Calculations on interstitial fluorine near the interface between amorphous Al2O3 and the underlying amorphous InGaZn4O7 (on the a-Al2O3 side, 3.7 Å from interface 1, bonds to Al: 1 at charge +1, 2 at charge -1) with HSE06 (remark: one site in one model; a metastable level; the glass itself may hold the carrier; this method missed its lab check) yield a vertical trap level ET − EV(a-InGaZn4O7) for charge 0 → -1 of 2.24 eV, a reorganisation energy released in charge state -1 after vertical charge transition from 0 of 1.67 eV and an offset ΔQ of the potential energy minima in the configuration coordinate diagram, 0/-1 of 3.0 amu^½ Å.